Calculated properties

| Crystal | Symmetry | System | Functional | Remark | Result |
|---|---|---|---|---|---|
| aqueous [Bi(SO₄)(OH)(H₂O)₅] complex | - | distorted pentagonal bipyramidal, singlet, ligand bound by 1 sulfuryl O; ligand, in any protonation state: sulfate | B3LYP-D4/C-PCM with no outer waters | - | highest vibrational wavenumber in the harmonic approximation 3829 cm⁻¹ |
| Ni₂Si | No. 62 | Ge diffusing by the vacancy mechanism, on Ni's site, paired with a vacancy of Ni, axes b < a < c | RPBE on r²SCAN geometries | the same calculation in r2SCAN missed its lab check | activation energy of diffusion at a fixed vacancy concentration 0.71 eV |
| o-HfO₂ | No. 29 | Ta_Hf-La_Hf associate, charge +1, spin 1/2, about C1 symmetry, nucleus: La with 8 O at 2.29 to 2.91 Å, part of the defect, 2.31 Å from the atom with the most spin | r²SCAN on HSE06 geometries | a lower, rearranged state exists; the electron may be partly the host's own | net unpaired spin inside the atomic Voronoi polyhedron 0.033 electrons |
| bixbyite In2O3 | Ia-3 | Ca on In's site, C2-symmetric In site, charge +1, no free-carrier scattering, 1e20 defects/cm³ | r²SCAN + T-matrix and Boltzmann transport | this method missed its lab check on dopants that give free carriers; the defect's scattering is probably a little low | relative decrease in lattice thermal conductivity κL at 300 K 18 %; thermal resistivity increment ΔW (300 K) 16 m K/kW |
| h-BN | - | O_N-O_N associate, at the measured lattice, charge -1, spin 1/2, about C1 symmetry, nucleus: B with 1 O at 1.40 Å and 2 N at 1.46 to 1.50 Å, 2.14 Å from the atom with the most spin | HSE06 | - | ¹¹B quadrupolar coupling constant CQ 3.32 MHz; EFG asymmetry parameter η 0.09; net unpaired spin inside the atomic Voronoi polyhedron 0.111 electrons; spin-up minus spin-down s occupation in the atom's PAW sphere 0.003 electrons; p-orbital spin population in the atom's PAW sphere 0.049 electrons |
| periclase (MgO) | - | Feᵢ defect, charge +3, 5 unpaired electrons, no free-carrier scattering, 1e20 defects/cm³ | PBEsol (partly with r²SCAN force constants) + T-matrix and Boltzmann transport | the same calculation in r2SCAN missed its lab check on dopants that give free carriers; the defect's scattering is probably a little low; leaves out scattering by the defect's spin or reorientation | relative decrease in lattice thermal conductivity κL at 300 K 46 %; thermal resistivity increment ΔW (300 K) 16 m K/kW |
| the third intermediate in the aqueous cleavage of the Si-N bond of Si(NH2)F2-N(SiH3)2 (a cluster model of silicon nitride) by H2PO4⁻ | - | 3 further explicit waters, etchant at 1 mol/L, associative path; at this point: adduct | B3LYP-D4/C-PCM | - | internuclear distance of the scissile Si–N bond to the leaving group 1.796 Å |
| Aurivillius-phase SrBi₂Ta₂O₉ | No. 36 | Sc_Ta defect | r²SCAN with HSE06 band edges | less sure for a partly filled d or f shell; the host's gap is unsure | (−2/0) CTL above the VBM 0.92 eV; (−2/0) CTL below the CBM 2.85 eV |
| Pt₂Al₃ | No. 164 | unsupported Ø 0.81 nm nanowire with [0001] axial orientation, made, 17 atoms per repeat, as Al10Pt7, 300 K, current along the wire | RPBE on rescaled r²SCAN geometries | not checked against measurements | G_ball 4.95 G₀; area-normalized ballistic conductance 0.716 ×10¹⁵ S/m²; bulk-normalized ballistic conductance per area 2.22; (σ/τ)/(σ/τ)_bulk at equal constant τ 1.40 |
| hexagonal GeO₂ | - | Asᵢ defect, in the lowest form on its migration path | PBEsol | a rival form or path lies close; not checked against measurements | V_rel (q = -1, EF = VBM) 34.2 Å³; defect relaxation volume in charge state -1 at EF = E_CBM 29.2 Å³ |
| a Ga dangling bond (backed by three N) near the interface of SiO2 on the polar faces of Al0.25Ga0.75N | - | 0.6 Å into the Al0.25Ga0.75N from interface 1, the metal face, (0001), of Al0.25Ga0.75N against SiO2, total charge 0, reaction: among the atoms of Ga-H + H2O, a step that breaks Ga-H, Ga-O and O-H and forms Al-O, Ga-O and H-H | r²SCAN+rVV10 | one path at one site in one model; may include a change elsewhere in the stack; not checked against measurements | reaction energy 0.93 eV |
| O_i defect in amorphous In-Ga oxide, cation ratio In:Ga = 2:1 | - | at a site where it rests at charge 0 as a peroxide ion, with O bonded to In at 2.18 Å, In at 2.23 Å, In at 2.26 Å, and O bonded to In at 2.17 Å, In at 2.43 Å, In at 2.56 Å | HSE06 (relaxed in HSE06) | a learned potential made the glass; not checked against measurements, and a related check on crystals missed; one site in one model; a lower form of another sort isn't counted | correlation energy U -1.37 eV |
| OsSi | No. 221 | freestanding 2.29 nm thick membrane with (110) surface orientation, made, 11 atomic layers, 300 K, current along [1-10] | PBEsol + non-self-consistent spin-orbit coupling on rescaled r²SCAN geometries | not checked against measurements | conductance per unit width in the ballistic limit 9.89 G₀/nm; area-normalized ballistic conductance 0.335 ×10¹⁵ S/m²; bulk-normalized ballistic conductance per area 0.980; (σ/τ)/(σ/τ)_bulk at equal constant τ 0.506 |
| the reaction CH3CH2OH* → CH3CH2O* + H* on Mo(110) precovered with 4.5 N(CH3)2 per nm² | - | 1.12 nm² cell | optB88-vdW//rev-vdW-DF2 | the same calculation in rev-vdW-DF2 missed its lab check on clean surfaces' barriers; the layer rearranges into a higher form than its reference, and a lower one may exist; any barrier to entering the layer is left out | Ea,app (from the gas-phase reactant) -0.17 eV |
| a-HfO₂-coated WSe₂ monolayer | - | O atom (bonded to 3 Hf at 1.96 to 2.24 Å; 1.9 Å from the defect's centre; 3.8 Å into the amorphous HfO2 from the interface) at an O vacancy (charge +2; 4.2 Å into the amorphous HfO2 from the interface) in a stack | HSE06 ΔSCF on HSE06+D3(BJ) geometries | atoms' shifts narrowly missed their lab check; one small model of the interface; atoms move off their sites | O 1s core-level shift relative to the same atom in the defect-free structure 0.89 eV |
| GaN(10-10), with one NH2 on each top Ga and one H on each top N, after adsorbing 6.1 HF per nm² | - | removal of one surface atom as NH3(g), 0.99 nm² cell | RPBE//r²SCAN+rVV10 | not checked against measurements; an upper bound | removal energy of the most easily removed site found, with surface species providing any ligands 0.17 eV |